DFT results

## CuAl2SnO6 (P-3m1, trigonal)
PBE+D3(BJ) results
magnetic moment: 0.12 Bohr magnetons per atom

## MnFeNi6 (P4/mmm)
DFT (r2SCAN) results
magnetic moment: 1.32 Bohr magnetons per atom

## NaTiNBr (R3m, rhombohedral), +1.5% biaxial strain in the (0001) plane
SCAN results
magnetic moment: 0.25 Bohr magnetons per atom

## CoAgAl2 (P3m1, trigonal)
DFT (PBEsol) results
magnetic moment: 0.29 Bohr magnetons per atom

## MnZn (Pm-3m, cubic)
DFT (PBEsol) results
magnetic moment: 1.40 Bohr magnetons per atom

## LuVMn6O12 (C2/m, monoclinic)
DFT (r2SCAN) results
magnetic moment: 1.30 Bohr magnetons per atom

## KVSn3O8 (Cm, monoclinic)
PBE+U results
magnetic moment: 0.15 Bohr magnetons per atom

## InFeMo2O8 (P1, triclinic)
DFT (r2SCAN) results
magnetic moment: 0.34 Bohr magnetons per atom

## CoO (P4_2/mmc, tetragonal)
DFT-LDA results
magnetic moment: 0.23 Bohr magnetons per atom

## Fe2Co2N (P4/mmm, tetragonal)
WC results
magnetic moment: 1.55 Bohr magnetons per atom

## ordered W0.5Mo0.5Co3 (P-6m2, hexagonal), at 2.5 GPa
DFT (PBE) results
magnetic moment: 0.12 Bohr magnetons per atom

## FeCr2S4 (Fd-3m), +1.2% uniaxial strain along [110]
hybrid DFT (HSE06) results
magnetic moment: 0.29 Bohr magnetons per atom
experimental value: unstrained FeCr2S4 (spinel, Fd-3m): saturation moment per atom = 0.214 μB